First-principles data

We ran ωB97X-D3(BJ) on gaseous LuBr3⁻ (doublet, anion of: lutetium tribromide) and found that its Lu-Br distance (center to ligand) is 2.601 Å, its smallest Br-Lu-Br angle is 113 degrees and its largest Br-Lu-Br angle is 114 degrees.